- CdHg₄Se₂Te₃ (space group R3m, rhombohedral): MACE-MPA-0 (machine-learned potential) lowest optical phonon at the zone centre (negative if imaginary) 18.25 cm⁻¹
- AsBa₂BiLi₂ (space group P-6m2, hexagonal): PET-OMat-S (machine-learned potential) lowest optical phonon at the zone centre (negative if imaginary) 57.64 cm⁻¹
- Al₂Ti₂W (space group P4/mbm, tetragonal): DFT-PBEsol lowest optical phonon at the zone centre (negative if imaginary) 70.78 cm⁻¹
- C₈H₄N₂Se₂ (space group P2₁/c, monoclinic), at 1.5 gigapascals: r²SCAN+D3(BJ) lowest optical phonon at the zone centre (negative if imaginary) 38.85 cm⁻¹
- half-Heusler BiNiY: optB88-vdW lowest optical phonon at the zone centre (negative if imaginary) 150.1 cm⁻¹
- AuSbS2 (space group Pnma): MACE-MPA-0+D3(BJ) (machine-learned potential) lowest optical phonon at the zone centre (negative if imaginary) -36.60 cm⁻¹
- HfS₂Se₂Ti (space group Cm, monoclinic): rVV10 lowest optical phonon at the zone centre (negative if imaginary) -44.44 cm⁻¹
- TiSn2PtSe8 (space group P2/m): PET-OMat-S+D3(BJ) (machine-learned potential) (remark: doubtful: it relaxed to a cell whose proportions differ from the given one's by over 8%) lowest optical phonon at the zone centre (negative if imaginary) -72.14 cm⁻¹
- Ni3Pd (space group I4/mmm): MACE-MPA-0 (machine-learned potential) lowest optical phonon at the zone centre (negative if imaginary) 119.5 cm⁻¹
- Fe₉LaY₂ (space group R-3m, rhombohedral): SevenNet-l3i5 (machine-learned potential) lowest optical phonon at the zone centre (negative if imaginary) 69.92 cm⁻¹
- Br₃Cd₃Sb (space group Pm, monoclinic): BLYP lowest optical phonon at the zone centre (negative if imaginary) 23.70 cm⁻¹
- AlFe₂S₂ (space group I4/mmm, tetragonal): PET-OMat-S (machine-learned potential) lowest optical phonon at the zone centre (negative if imaginary) -127.0 cm⁻¹
- Cu₈Ge (space group I4/mmm, tetragonal): PET-MAD-S 1.6 (machine-learned potential) lowest optical phonon at the zone centre (negative if imaginary) 125.3 cm⁻¹
- MnWB (space group P4/mbm): DFT (r2SCAN) (remark: doubtful) lowest optical phonon at the zone centre (negative if imaginary) 136.8 cm⁻¹
- Cl₆CsTa (space group C2/m, monoclinic): DFT-PBEsol lowest optical phonon at the zone centre (negative if imaginary) 29.49 cm⁻¹, mean electronic relative permittivity 3.051, long-wavelength refractive index (mean over directions) 1.747
- MgScAl6 (space group P4/mmm): DFT-PBEsol lowest optical phonon at the zone centre (negative if imaginary) 140.1 cm⁻¹
- AlAuGeSe₄ (space group I-4, tetragonal): PET-OMAD-S (machine-learned potential) lowest optical phonon at the zone centre (negative if imaginary) 35.53 cm⁻¹
- GePt₄ (space group P-1, triclinic): PET-OMat-S (machine-learned potential) lowest optical phonon at the zone centre (negative if imaginary) 49.02 cm⁻¹
- NaRhSe₂ (space group R-3m, rhombohedral): DFT (LDA) lowest optical phonon at the zone centre (negative if imaginary) 124.5 cm⁻¹
- FePt3Pd12 (space group P4/mmm): EAM (force field) lowest optical phonon at the zone centre (negative if imaginary) 50.09 cm⁻¹
- InLuSe₂ (space group R3m, rhombohedral): PET-OMAD-S (machine-learned potential) lowest optical phonon at the zone centre (negative if imaginary) 49.36 cm⁻¹
- Ag₃RhSc₄ (space group P4/mmm, tetragonal): PET-OMAD-S (machine-learned potential) lowest optical phonon at the zone centre (negative if imaginary) 60.73 cm⁻¹
- ordered Hf₀.₅Ti₂.₅Ge₂ (space group P4/m, tetragonal): PET-OMat-S (machine-learned potential) lowest optical phonon at the zone centre (negative if imaginary) 99.46 cm⁻¹
- Zr2VGe6 (space group C222): DFT-PBEsol lowest optical phonon at the zone centre (negative if imaginary) 91.70 cm⁻¹
- Al₂Ru₃Ti₂W (space group P4mm, tetragonal): DFT-PBEsol lowest optical phonon at the zone centre (negative if imaginary) 83.53 cm⁻¹
- Cd₃Mg₂SSe₃Te (space group Cm, monoclinic): PET-OMat-S (machine-learned potential) lowest optical phonon at the zone centre (negative if imaginary) 33.56 cm⁻¹
- GeNi₂Se₄ (space group Fd-3m, cubic): DFT-PBEsol lowest optical phonon at the zone centre (negative if imaginary) 70.96 cm⁻¹
- GePtV (space group P2₁/m, monoclinic): hybrid DFT (HSE06) lowest optical phonon at the zone centre (negative if imaginary) 104.3 cm⁻¹
- Al₇Fe₂Mn₂ (space group C2/m, monoclinic): PET-OMat-S (machine-learned potential) lowest optical phonon at the zone centre (negative if imaginary) 140.3 cm⁻¹
- BCCoSc (space group Pmc2₁, orthorhombic): MACE-MPA-0 (machine-learned potential) lowest optical phonon at the zone centre (negative if imaginary) 70.10 cm⁻¹
- Cd₃Hg₂Se₄Te (space group Imm2, orthorhombic): Stillinger-Weber (force field) lowest optical phonon at the zone centre (negative if imaginary) 40.84 cm⁻¹
- matlockite-type BaClF, cell parameters taken from BaFBr: PBEsol+D3 lowest optical phonon at the zone centre (negative if imaginary) 75.16 cm⁻¹